Calculated properties

* Ho2Au2In [P4/mbm]: r2SCAN states at the Fermi level per eV per atom of its element (Ho 5d) 0.82, states at the Fermi level per eV per atom of its element (Au 5d) 0.068, states at the Fermi level per eV per atom of its element (In 5s) 0.038, states at the Fermi level per eV per atom of its element (In 5p) 0.45
* LiHgPd2F8 [C2/m]: r2SCAN nearest neighbours (Pd–F) 1.96 Å, nearest neighbours (Li–F) 2.05 Å, nearest neighbours (Hg–F) 2.25 Å
* Li4CoIrO6 [C2]: r²SCAN+U distance to the next valence band of its spin 0.28 eV
* Rb3KCl4 [Pm-3m]: r²SCAN+rVV10 distance to the next valence band 0.00 eV
* CrSnVO6 [P42nm]: r²SCAN+U distance to the next valence band of its spin 0.00 eV
* ZnCoTe3O8 [C2]: r²SCAN+U shifted to the HSE06 gap onset of direct absorption at 1 per μm 4.33 eV, calculated onset above band gap 0.24 eV, onset of direct absorption at 10 per μm 4.82 eV, direct absorption at 589 nm 0.00 per μm, efficiency of an ideal solar cell 0.5 μm thick by direct absorption 0.0 %
* HfRuGa5 [P4/mmm]: r2SCAN states at Fermi level with spin-orbit coupling 0.36 per eV per atom
* La3AsO3 [C2/m]: r2SCAN hole mass (along b) 0.18 m_e, hole mass (along c) 8.1 m_e, hole mass (normal to the bc plane) 14 m_e